{"compound": "Nb-Cr-Fe compound Nb4CrFe3", "space_group": "P4/mmm, #123", "method": "DFT-PBEsol", "density of electronic states g(E) within roughly 0.2 eV on either side of the Fermi level [states/eV per atom]": 0.851, "spin polarisation of the electronic states near the Fermi level [%]": 47.06, "maximum local spin moment [μ_B]": 1.179}
{"compound": "In5GaP6", "space_group": "P3m1", "method": "DFT-r2SCAN", "electron effective mass [m_e]": 0.11}
{"compound": "scandium disilicide", "space_group": "I4_1/amd, #141", "method": "HSEsol", "calculated VBM–CBM gap [eV]": 0.00}
{"compound": "ScBr2I", "space_group": "C2/m, #12", "method": "DD-RSH-CAM", "calculated VBM–CBM gap [eV]": 4.80}
{"compound": "Y2SbTe", "space_group": "Fd-3m, #227", "method": "MACE-MPA-0 (machine-learned potential)", "vt (polycrystal) [km/s]": 2.262, "Debye characteristic temperature from elastic data [K]": 241.8}
{"compound": "cerium ruthenium bismuth oxide (CeRuBiO)", "space_group": "P4/nmm, #129", "method": "DFT-PBEsol", "mass per unit volume [g/cm³]": 10.24, "⟨dNN⟩ [Å]": 2.503, "lattice constant a [Å]": 4.206, "unit-cell parameter c [Å]": 8.548, "mean bond length between the Bi site and its 4 nearest neighbours [Å]": 2.634}
{"compound": "Mg3Al2SiO8", "space_group": "Cm", "system": "+1% biaxial strain in the (010) plane, other dimensions held", "method": "DFT-PBEsol", "harmonic mean of the directional hole effective masses [m_e]": 3.712, "strain energy Es [meV per atom]": 1.921, "average in-plane stress (tensile positive) [GPa]": 3.458}
{"compound": "CdHgZn2Se4", "space_group": "Pm", "method": "DFT-r2SCAN", "Debye characteristic temperature from elastic data [K]": 209.2}
{"compound": "Sc3PTe2", "space_group": "C2/c", "method": "MACE-MPA-0 (machine-learned potential)", "wavenumber of the lowest-lying optical phonon at the Brillouin zone centre (negative if imaginary) [cm-1]": 66.83}
{"compound": "platinum indium silicide (PtInSi)", "space_group": "P4/nmm, #129", "system": "under uniaxial strain of +1.5% in the [110] direction", "method": "rSCAN", "density of electronic states g(E) within roughly 0.2 eV on either side of the Fermi level [states/eV per atom]": 0.303}
{"compound": "CdGa2S2Se2", "space_group": "P1, #1", "method": "LC-ωPBE", "bulk elastic modulus [GPa]": 45}
{"compound": "Fe-Zn-Ga compound Fe4ZnGa", "space_group": "C2/m, #12", "system": "parallel spin alignment", "method": "N12", "magnetic moment [μB per atom]": 1.43}
{"compound": "AuAgCu2In", "space_group": "R3m", "method": "DFT-r2SCAN", "lattice constant a [Å]": 2.980, "unit-cell parameter c [Å]": 32.15, "mass per unit volume [g/cm³]": 11.02, "⟨dNN⟩ [Å]": 2.677}
{"compound": "Cs2PbCl5Br", "space_group": "I4mm, #107", "method": "DFT (LDA)", "remark": "doubtful: it includes the strain energy of another functional's geometry", "formation energy per atom [eV atom⁻¹]": -1.51}
{"compound": "zinc-blende ZnS", "method": "HISS", "calculated lowest direct bandgap [eV]": 3.930, "total energy with respect to the P3m1 structure [meV per atom]": -1.97, "experiment": "band gap = 3.68 eV (cubic, 298 K)"}
{"compound": "PtCo4Ni3", "space_group": "Pmm2", "system": "+2% biaxial strain in the (010) plane", "method": "DFT-PBEsol", "magnetic moment [μB per atom]": 1.13}
{"compound": "C6H2F4O2", "space_group": "P21/c", "system": "+1% biaxial strain in the (010) plane", "method": "MS1", "electron effective mass [m_e]": 0.62}
{"compound": "barium scandium bismuth oxide (Ba2ScBiO6)", "space_group": "Fm-3m, #225", "method": "LAK", "cell volume per atom [Å3/atom]": 15.2}
{"compound": "PdS2", "space_group": "Pnnm", "system": "+3.6% biaxial strain in the (100) plane, other dimensions held", "method": "DFT-PBEsol", "density of electronic states g(E) within roughly 0.2 eV on either side of the Fermi level [states/eV per atom]": 0.576, "strain energy Es [meV per atom]": 30.76, "average in-plane stress (tensile positive) [GPa]": 7.258}
{"compound": "strontium calcium zinc phosphide (SrCaZnP2)", "space_group": "Cmc2_1, #36", "system": "-2% isotropic strain within the (001) plane", "method": "DFT-HSE06", "calculated VBM–CBM gap [eV]": 1.63}
{"compound": "scandium titanium nitride (ScTiN)", "space_group": "P-6m2, #187", "system": "under an applied pressure of 10 GPa", "method": "DFT-r2SCAN", "remark": "doubtful: the average over energy may be far from the value at the Fermi level itself, and can even change the other way", "density of electronic states g(E) within roughly 0.2 eV on either side of the Fermi level [states/eV per atom]": 0.360}
{"compound": "lanthanum rhodium telluride (La3RhTe2)", "space_group": "I4/mmm, #139", "method": "DFT-PBEsol", "wavenumber of the lowest-lying optical phonon at the Brillouin zone centre (negative if imaginary) [cm-1]": 43.65}
{"compound": "LaYMn4Si4", "space_group": "Cmmm", "method": "mBEEF", "density of electronic states g(E) within roughly 0.2 eV on either side of the Fermi level [states/eV per atom]": 0.586, "spin polarisation of the electronic states near the Fermi level [%]": -40.61, "maximum local spin moment [μ_B]": 2.512}
{"compound": "HgB2GeO6", "space_group": "R-3, #148", "method": "HLE16", "remark": "doubtful", "harmonic mean of the directional hole effective masses [m_e]": 2.247}
{"compound": "Co-Ga compound Co3Ga", "space_group": "Cmcm, #63", "system": "at the lattice parameters of Co3Si", "method": "DFT-PBEsol", "magnetic moment [μB per atom]": 0.78}
{"compound": "rock-salt SnAs", "space_group": "Fm-3m", "method": "PBEsol+SOC", "density of electronic states g(E) within roughly 0.2 eV on either side of the Fermi level [states/eV per atom]": 0.316}
{"compound": "Fe5PdNi6", "space_group": "Cmmm", "method": "vdW-DF2", "density of electronic states g(E) within roughly 0.4 eV on either side of the Fermi level [states/eV per atom]": 0.961, "spin polarisation of the electronic states near the Fermi level [%]": -33.42, "maximum local spin moment [μ_B]": 2.619}
{"compound": "CsMnFeCl6", "space_group": "P-31c", "method": "HSE12s", "remark": "not the ground state", "calculated VBM–CBM gap [eV]": 3.17}
{"compound": "Mo2SSeTe2", "space_group": "P3m1", "method": "rev-vdW-DF2", "formation energy per atom [eV atom⁻¹]": -0.51}
{"compound": "C16H22Br6F2N2Si", "space_group": "P-1, #2", "method": "rVV10", "calculated lowest direct bandgap [eV]": 2.024}
{"compound": "C32H16B2Co2O8", "space_group": "P-1", "system": "+2.4% uniaxial strain along [100]", "method": "r²SCAN+rVV10", "uniaxial stress σ (positive in tension) [GPa]": 0.275}
{"compound": "Y4Hf3", "space_group": "I4/mmm", "method": "PET-OMat-S (machine-learned potential)", "formation energy per atom [eV atom⁻¹]": 0.13}